First-principles data

- NaBi3O4Br2 in Amm2: r2SCAN Br 4p orbital occupancy per atom 5.6, bromine 4p band centre (filled states only, valence band top at zero) -1.35 eV
- Ni₃Mg₂O₈ in C2/m: r²SCAN+U electron effective mass along [010] 1.2 m_0, me* (3° from [100]) 1.5 m_0, electron effective mass along a direction 3° from the reciprocal axis c* 6.5 m_0
- Zn₂Ba₂AsPO in Cm: r2SCAN E_form -1.40 eV per atom
- MgZnNiF6 in P-31c: r²SCAN+U conduction-band effective mass 40.00 m_0
- Ag₂CaBa₂S₄ in C2/m: r²SCAN + spin-orbit coupling valence-band spin splitting 0.00 meV, valence-band spin-splitting constant 0.00 eV Å, spin splitting of the conduction band 0.00 meV, conduction band spin splitting parameter αc 0.00 eV Å
- AlLa₆Ge₂ in Immm: r2SCAN Drude plasma energy ħΩ_p 1.51 eV, rms Fermi velocity ⟨v_F²⟩^(1/2) 2.15 ×10⁵ m/s, ρ·λ 50.9 ×10⁻¹⁶ Ω m², lowest plasma frequency ωp 1.10 eV, maximum plasma frequency 1.89 eV, ρλ along the most favorable axis 35.5 ×10⁻¹⁶ Ω m²
- Ni3O2(BO3) in Pbam: r²SCAN+U E_form -1.61 eV per atom
- Mn₄NbTa in P-3m1: r2SCAN electronic density of states at the Fermi level N(EF) 0.75 per eV per atom